DFT results

compound  space group  functional  average atomic volume at the MLIP-relaxed geometry [A^3/atom]  formation energy E_f from a purely MLIP-based relaxation [eV per atom]  distance to the convex hull for the structure optimised solely with a machine-learnt potential [meV per atom]
MnPd3S4  #218  a learned potential, which relaxed it where DFT didn't  17.28  -0.581  36
Li2CuF4  P21/c  a learned potential, which relaxed it where DFT didn't  10.97  -2.581  49
RbYV2O6  #123  a learned potential, which relaxed it where DFT didn't  14.16  -2.914  -2
ThHfAs  P4/nmm  the learned potential PET-MAD, at its own relaxed structure and not DFT's  23.45  -0.957  99
Eu2Co3Ir  #194  the learned potential PET-OMATPES, at its own relaxed structure and not DFT's  16.83  -0.082  168
LiBO2  I-42d  the learned potential PET-MAD, at its own relaxed structure and not DFT's  7.12  -2.573  -24
Fe2C2O7  P-1  the learned potential PET-OMATPES, at its own relaxed structure and not DFT's  12.24  -1.349  35
MoFe2  #194  a learned potential, which relaxed it where DFT didn't  12.25  0.126  126
As4S5Br2  #1  a learned potential, which relaxed it where DFT didn't  28.32  -0.083  178
TlTcPO5  #15  a learned potential, which relaxed it where DFT didn't  12.79  -1.733  123
Rb2PdTe4  I4/mmm  the learned potential PET-MAD, at its own relaxed structure and not DFT's  39.13  -0.625  145
CaMn6Ga4Sn2  #191  a learned potential, which relaxed it where DFT didn't  16.67  -0.198  47
Ba6PdPb  I4/m  a learned potential, which relaxed it where DFT didn't  46.81  -0.284  137
Sc3Pt3Al2  P63/mcm  a learned potential, which relaxed it where DFT didn't  17.34  -1.100  87
Cs5AuSn4  #82  a learned potential, which relaxed it where DFT didn't  46.41  -0.301  47
TiVN2  #166  a learned potential, which relaxed it where DFT didn't  9.03  -1.433  63
MnFeAsO5  #15  a learned potential, which relaxed it where DFT didn't  12.03  -1.760  41
Na2MnF5  #2  a learned potential, which relaxed it where DFT didn't  12.94  -2.871  62
Ag2VO4  #227  a learned potential, which relaxed it where DFT didn't  12.59  -1.153  126
Na2MnSe4  #122  a learned potential, which relaxed it where DFT didn't  25.76  -0.803  59
Ca13Pt4  #204  a learned potential, which relaxed it where DFT didn't  36.22  -0.383  119
Cs2NbVBr6  #164  the learned potential PET-OMATPES, at its own relaxed structure and not DFT's  32.26  -1.465  83
Ta3Cr3SiP2  #189  the learned potential PET-OMATPES, at its own relaxed structure and not DFT's  13.42  -0.657  12
BaMgHfTe4  #82  a learned potential, which relaxed it where DFT didn't  37.16  -1.155  178